- Hg<sub>5</sub>SrP<sub>4</sub> [P-3m1]: MACE-MPA-0 (machine-learned potential) (remark: without LO-TO splitting) ω<sub>max</sub>(Γ) 214 1/cm
- CdGeCl6 [R-3]: PBEsol (remark: without LO-TO splitting) ω<sub>max</sub>(Γ) 313 1/cm
- Al<sub>2</sub>In<sub>2</sub>BP<sub>5</sub> [Cm]: GFN1-xTB (tight binding) (remark: without LO-TO splitting) ω<sub>max</sub>(Γ) 603 1/cm
- Cu2ZnSiSSe3 [Cm]: PBEsol (remark: without LO-TO splitting) ω<sub>max</sub>(Γ) 449 1/cm
- In5N3As2 [I4/mmm]: PET-OMAD-S (machine-learned potential) (remark: without LO-TO splitting) ω<sub>max</sub>(Γ) 491 1/cm
- SnCu<sub>4</sub>Sb [P4mm]: SevenNet-l3i5 (machine-learned potential) (remark: without LO-TO splitting) ω<sub>max</sub>(Γ) 179 1/cm
- ZnAl<sub>2</sub>Fe<sub>9</sub> [P-3m1]: PBEsol (remark: without LO-TO splitting) ω<sub>max</sub>(Γ) 380 1/cm
- GaHgF<sub>5</sub> [Immm]: MACE-MPA-0 (machine-learned potential) (remark: without LO-TO splitting) ω<sub>max</sub>(Γ) 519 1/cm
- PbHgTe<sub>2</sub> [P6<sub>3</sub>mc]: PET-OMAD-S (machine-learned potential) (remark: without LO-TO splitting) ω<sub>max</sub>(Γ) 137 1/cm
- WCo4NiSi9 [R3m]: MACE-MPA-0 (machine-learned potential) (remark: without LO-TO splitting) ω<sub>max</sub>(Γ) 352 1/cm
- PdSrPO<sub>6</sub> [P312]: SevenNet-0 (machine-learned potential) (remark: without LO-TO splitting) ω<sub>max</sub>(Γ) 683 1/cm
- hexagonal close-packed Ni: PBEsol (remark: without LO-TO splitting) ω<sub>max</sub>(Γ) 306 1/cm
- CuAg<sub>7</sub> [Fm-3m]: SG4 (remark: without LO-TO splitting) ω<sub>max</sub>(Γ) 197 1/cm
- MgRb<sub>2</sub>Cl<sub>2</sub>Br<sub>2</sub> [I4/mmm]: r2SCAN (remark: without LO-TO splitting) ω<sub>max</sub>(Γ) 257 1/cm
- SnAl<sub>2</sub>Mn [P6<sub>3</sub>/mmc]: MACE-MPA-0 (machine-learned potential) (remark: without LO-TO splitting) ω<sub>max</sub>(Γ) 317 1/cm
- V2Re2C3 [C2/m]: PET-OMat-S (machine-learned potential) (remark: without LO-TO splitting) ω<sub>max</sub>(Γ) 762 1/cm
- HfBaSb<sub>2</sub>O<sub>8</sub> [P-3m1]: CHGNet 0.3.0 (machine-learned potential) (remark: without LO-TO splitting) ω<sub>max</sub>(Γ) 804 1/cm
- AlGa<sub>3</sub>NP<sub>3</sub> [Amm2]: SevenNet-0 (machine-learned potential) (remark: without LO-TO splitting) ω<sub>max</sub>(Γ) 376 1/cm
- CuAgAsO3 [Pc]: r2SCAN (remark: without LO-TO splitting) ω<sub>max</sub>(Γ) 736 1/cm
- AlCoRuZr [F-43m]: HSE06 (remark: doubtful: the cell isn't fully relaxed; without LO-TO splitting) ω<sub>max</sub>(Γ) 301 1/cm
- Gd<sub>2</sub>NBi [P4/nmm]: PBEsol (remark: without LO-TO splitting) ω<sub>max</sub>(Γ) 496 1/cm
- SnAu<sub>4</sub>La [F-43m]: PET-OMat-S (machine-learned potential) (remark: without LO-TO splitting) ω<sub>max</sub>(Γ) 174 1/cm
- C4H8I4Sn [P-421c], at 1.5 GPa: r²SCAN+D3(BJ) (remark: without LO-TO splitting) ω<sub>max</sub>(Γ) 3181 1/cm
- PdPtCo<sub>2</sub> [P4/mmm]: SevenNet-l3i5 (machine-learned potential) (remark: without LO-TO splitting) ω<sub>max</sub>(Γ) 270 1/cm